GGA-PBE predicts that monoclinic Sn2Ge6TeSSe6 [Cm, no. 8] (remark: doubtful) has an effective mass of electrons of 0.50 m_e.